Calculations on chalcopyrite AIS in I-42d with PBEsol (remark: doubtful: the gap is so narrow that the bands may be inverted) yield a CBM effective mass of 0.06 m₀.
With PBEsol, we obtain for CdZnPd2Pt2Sc2 in P-4m2 (1/1 SL) a D(E) averaged from about 0.4 eV below to about 0.4 eV above EF of 0.397 states/eV per atom.
With LDA, we obtain for 3R-TaSe2 in R3m a D(E) averaged from about 0.4 eV below to about 0.4 eV above EF of 0.654 states/eV per atom.
Calculations on V4W in I4/m with LDA yield a theoretical band gap of 0.0 eV.
With SCAN, we obtain for Ti2ZrHfTe8 in P2/m (1/1 SL) (remark: doubtful: the k-mesh, or the interpolation on it, may be too coarse) a D(E) averaged from about 0.4 eV below to about 0.4 eV above EF of 0.384 states/eV per atom.
With r²SCAN, we obtain for SnInAu2Ag4 in P3m1 (2/2 SL) a D(E) averaged from about 0.4 eV below to about 0.4 eV above EF of 0.303 states/eV per atom.
With PBEsol, we obtain for BiCs2SbTe4 in Pm (1/1 SL) a mean atomic volume of 39 A^3/atom.
Calculations on Zn5CdSe6 in R3 with r²SCAN yield a CBM effective mass of 0.12 m₀.